{"formula": "VSbO5", "sg": "C2/c", "case": "(11-1) surface, ending in half a plane of Sb over O", "xc": "DFT (r2SCAN)", "energy of occupied surface states above the valence band maximum [eV]": 0.48, "isotropic surface stress f (tensile positive) [N/m]": -0.1}
{"formula": "KGdPdO3", "sg": "C2/m", "case": "(20-1) surface, ending in O over K", "xc": "DFT (r2SCAN)", "energy of occupied surface states above the valence band maximum [eV]": 0.13, "isotropic surface stress f (tensile positive) [N/m]": 0.1}
{"formula": "BiInO3", "sg": "Pnma", "case": "(100) surface, ending in 2 O over BiO", "xc": "DFT (r2SCAN)", "energy of occupied surface states above the valence band maximum [eV]": 0.18, "unoccupied surface-state position below the conduction band edge [eV]": 0.33, "isotropic surface stress f (tensile positive) [N/m]": 1.9}
{"formula": "SrCaO2(10-14)", "sg": "#166", "case": "top layer SrCaO2, then SrCaO2", "xc": "DFT (r2SCAN)", "energy of occupied surface states above the valence band maximum [eV]": 0.17, "unoccupied surface-state position below the conduction band edge [eV]": 0.56, "isotropic surface stress f (tensile positive) [N/m]": 1.9}
{"formula": "Sc2GeO5", "sg": "C2/c", "case": "(100) surface, ending in O over ScO, GeO, ScO, O, O, ScO, GeO, ScO, O, O and ScO", "xc": "DFT (r2SCAN)", "energy of occupied surface states above the valence band maximum [eV]": 0.12, "unoccupied surface-state position below the conduction band edge [eV]": 0.32, "isotropic surface stress f (tensile positive) [N/m]": 0.8}
{"formula": "BaNb2O3(PO4)2(01-114)", "sg": "#167", "case": "top layer O, then half a plane of O and O", "xc": "DFT (r2SCAN)", "energy of occupied surface states above the valence band maximum [eV]": 1.37, "unoccupied surface-state position below the conduction band edge [eV]": 0.52, "isotropic surface stress f (tensile positive) [N/m]": 0.6}
{"formula": "In3GaO6", "sg": "Ia-3", "case": "(111) surface, ending in 3 O over 3 O and 6 O", "xc": "DFT (r2SCAN)", "energy of occupied surface states above the valence band maximum [eV]": 0.42, "isotropic surface stress f (tensile positive) [N/m]": 1.9}
{"formula": "C10H8N14Zn(010)", "sg": "#2", "case": "top layer N (out of 3 N), then N (out of HN2), half a plane of H, HN (out of HN2), 2 N (out of 3 N) and H", "xc": "r2SCAN+rVV10", "energy of occupied surface states above the valence band maximum [eV]": 0.18, "isotropic surface stress f (tensile positive) [N/m]": 0.1}
{"formula": "La3CrWO6S3(10-10)", "sg": "#176", "case": "top layer half a plane of Cr, then S", "xc": "DFT (r2SCAN)", "energy of occupied surface states above the valence band maximum [eV]": 0.45, "unoccupied surface-state position below the conduction band edge [eV]": 0.40, "isotropic surface stress f (tensile positive) [N/m]": 1.8}
{"formula": "Ba6Ni5O15(01-12)", "sg": "#155", "case": "top layer O, then Ni", "xc": "r2SCAN+U", "energy of occupied surface states above the valence band maximum [eV]": 0.35, "unoccupied surface-state position below the conduction band edge [eV]": 0.58, "isotropic surface stress f (tensile positive) [N/m]": -1.5}
{"formula": "RbFeP2O7(001)", "sg": "#14", "case": "top layer half a plane of O, then half a plane of O and Rb", "xc": "r2SCAN+U", "energy of occupied surface states above the valence band maximum [eV]": 0.51, "isotropic surface stress f (tensile positive) [N/m]": 1.0}
{"formula": "Sr2Si5N8(010)", "sg": "#31", "case": "top layer Si, then 2 N", "xc": "DFT (r2SCAN)", "energy of occupied surface states above the valence band maximum [eV]": 0.36, "unoccupied surface-state position below the conduction band edge [eV]": 1.90, "isotropic surface stress f (tensile positive) [N/m]": 2.3}
{"formula": "Na2TmWO4(PO4)", "sg": "#73", "case": "(001) surface plane, top layer 2 O, then W", "xc": "DFT (r2SCAN)", "remark": "4f levels left out", "energy of occupied surface states above the valence band maximum [eV]": 0.14, "isotropic surface stress f (tensile positive) [N/m]": 0.1}
{"formula": "SrFeF5(010)", "sg": "#14", "case": "top layer half a plane of F, then F", "xc": "r2SCAN+U", "energy of occupied surface states above the valence band maximum [eV]": 0.61, "unoccupied surface-state position below the conduction band edge [eV]": 0.37, "isotropic surface stress f (tensile positive) [N/m]": 0.8}
{"formula": "BaZr(BO3)2(01-12)", "sg": "#167", "case": "top layer O, then half a plane of Ba and B", "xc": "DFT (r2SCAN)", "energy of occupied surface states above the valence band maximum [eV]": 0.60, "isotropic surface stress f (tensile positive) [N/m]": 0.6}
{"formula": "tetragonal Al2S3(001)", "case": "top layer 2 S, then 2 Al", "xc": "DFT (r2SCAN)", "energy of occupied surface states above the valence band maximum [eV]": 0.17, "isotropic surface stress f (tensile positive) [N/m]": 1.3}
{"formula": "CsAuTe(012)", "sg": "#51", "case": "top layer Te, then Cs", "xc": "r2SCAN+rVV10", "energy of occupied surface states above the valence band maximum [eV]": 0.12, "isotropic surface stress f (tensile positive) [N/m]": 0.1}
{"formula": "Dy2O2(SO4)", "sg": "#15", "case": "(001) surface plane, top layer Dy, then O", "xc": "DFT (r2SCAN)", "remark": "4f levels left out", "energy of occupied surface states above the valence band maximum [eV]": 0.49, "unoccupied surface-state position below the conduction band edge [eV]": 1.04, "isotropic surface stress f (tensile positive) [N/m]": 0.4}
{"formula": "LiGeTaO5(001)", "sg": "#15", "case": "top layer half a plane of LiGeO, then O", "xc": "DFT (r2SCAN)", "energy of occupied surface states above the valence band maximum [eV]": 0.41, "isotropic surface stress f (tensile positive) [N/m]": 0.3}
{"formula": "Ca4GeN4(10-1)", "sg": "#14", "case": "top layer Ge, then N", "xc": "DFT (r2SCAN)", "energy of occupied surface states above the valence band maximum [eV]": 0.14, "unoccupied surface-state position below the conduction band edge [eV]": 0.13, "isotropic surface stress f (tensile positive) [N/m]": -0.6}
{"formula": "BiCo2BP2O10(010)", "sg": "#11", "case": "top layer half a plane of O, then half a plane of O, P, Co, O, O, BiBO2, O, O, Co, P and 2 O", "xc": "r2SCAN+U", "energy of occupied surface states above the valence band maximum [eV]": 0.45, "unoccupied surface-state position below the conduction band edge [eV]": 0.27, "isotropic surface stress f (tensile positive) [N/m]": 1.2}
{"formula": "KNdGeS4(10-1)", "sg": "#4", "case": "top layer Nd, then S", "xc": "r2SCAN+rVV10", "remark": "4f levels left out", "energy of occupied surface states above the valence band maximum [eV]": 0.34, "isotropic surface stress f (tensile positive) [N/m]": -0.2}
{"formula": "BaSrLaBiO6(1-12)", "sg": "#2", "case": "top layer O, then 2 O and O", "xc": "DFT (r2SCAN)", "energy of occupied surface states above the valence band maximum [eV]": 0.94, "unoccupied surface-state position below the conduction band edge [eV]": 0.29, "isotropic surface stress f (tensile positive) [N/m]": -0.1}
{"formula": "orthorhombic Y2W3O12(011)", "case": "top layer O (out of 3 O), then O, WO, O, O, O, 2 O (out of 3 O) and O", "xc": "DFT (r2SCAN)", "energy of occupied surface states above the valence band maximum [eV]": 1.25, "isotropic surface stress f (tensile positive) [N/m]": 1.0}